DFT results

Sr4NiPtCu2P4 [Imm2], +2% biaxial strain in the (001) plane by DFT (r2SCAN) (remark: doubtful) => density of states within about 0.4 eV of the Fermi energy 0.294 states/eV per atom
Pd9AlIn2 [Immm], under biaxial strain of +2.4% in the (001) plane by DFT (r2SCAN) => density of states within about 0.4 eV of the Fermi energy 0.486 states/eV per atom, strain energy E_s 7.824 meV/atom, half-trace of the in-plane stress tensor (compression negative) 3.062 GPa
TiZr2Ag [Cmmm] by DFT (r2SCAN) => density of states within about 0.4 eV of the Fermi energy 0.838 states/eV per atom, maximum phonon frequency at Γ (simulation cell) 243.7 1/cm
Ti3Nb3Al2C4 [P3m1] by GAM => density of states within about 0.4 eV of the Fermi energy 0.317 states/eV per atom
Ti2PtSi2 [C2/m] by hybrid DFT (HSE06) => density of states within about 0.4 eV of the Fermi energy 0.498 states/eV per atom, maximum phonon frequency at Γ (simulation cell) 533.8 1/cm
Nb3CuAu2Zn6 [Cmmm], under uniaxial strain of -1.2% in the [010] direction by DFT (r2SCAN) => density of states within about 0.4 eV of the Fermi energy 0.379 states/eV per atom, strain energy E_s 0.433 meV/atom, uniaxial stress (+ tensile, − compressive) -0.860 GPa
Ca4LaY3Zn4 [Cm] by HISS+SOC => density of states within about 0.4 eV of the Fermi energy 0.713 states/eV per atom, ΔH_mix relative to CaLaZn (I4mm) and CaYZn (I4mm) 6.322 meV/atom
YCd [R-3m] by DFT (LDA) => density of states within about 0.4 eV of the Fermi energy 0.982 states/eV per atom
Fe6IrRh2Au3 [C2/m] by optB86b-vdW => density of states within about 0.4 eV of the Fermi energy 0.851 states/eV per atom, spin polarization ratio near the Fermi energy -35.97 %, highest spin magnetic moment among all atomic sites 2.910 μB
SrGaB2S3O3 [P1] by hybrid DFT (HSE06) => density of states within about 0.4 eV of the Fermi energy 0.122 states/eV per atom
ordered Ti3Mo0.5W0.5Ge2 [C2/m] by DFT-PBEsol => density of states within about 0.4 eV of the Fermi energy 0.684 states/eV per atom, Hill-averaged shear modulus G_H 72.17 GPa, Hill-averaged Young's modulus 188.7 GPa, ν_H 0.307, longitudinal wave velocity of the polycrystalline aggregate 5.755 km/s, aggregate shear-wave velocity V_S 3.034 km/s
MgTi2O4 spinel [Fd-3m], under biaxial strain of +2% in the (110) plane by r2SCAN+rVV10 => density of states within about 0.4 eV of the Fermi energy 0.609 states/eV per atom